First-principles data

Crystal & Symmetry & Case & Theory & Result \\
\hline
MoO3 & R3c & at 300 K & r²SCAN & frequency below which heat is carried in 100 nm grains (50%) 98 cm-1; frequency below which heat is carried in 100 nm grains (90%) 321 cm-1 \\
Ga4SnSe7 & Pc & - & r²SCAN+rVV10 and r²SCAN & largest shear thickness coupling k2 0.5 %; largest clamped film e31f 0.24 C/m²; largest harvesting figure 0.29 GPa \\
Se2S & #5 & - & r²SCAN+rVV10 and r²SCAN & elastic constant (C11) 22.4 GPa; elastic constant (C12) 6.9 GPa; elastic constant (C13) 18.7 GPa; elastic constant (C22) 19.0 GPa; elastic constant (C23) 18.2 GPa; elastic constant (C33) 96.7 GPa \\
ordered In0.75Al0.25N & #8 & - & r²SCAN & powder d 22.6 pm/V; largest d with pump and harmonic polarised alike 34.1 pm/V; Miller ratio 0.119 pm/V \\